Within MACE-MPA-0 (machine-learned potential), CoIrPt$_{2}$Cu$_{2}$ (space group Cm) (2 + 2 superlattice) is found to have a volume per atom of 14 Å3/atom.
Ir$_{2}$Co$_{2}$SiGe (space group P4/nmm) (2 + 2 superlattice) was studied in PBEsol, where its volume per atom equals 13 Å3/atom.
Ti$_{4}$CrWAl$_{2}$Ga$_{2}$ (space group Pm) (4 + 4 superlattice) was studied in PBEsol, where its volume per atom equals 16 Å3/atom.
Within MACE-MPA-0 (machine-learned potential), LaSc3As4 (space group Cmmm) is found to have a volume per atom of 23 Å3/atom.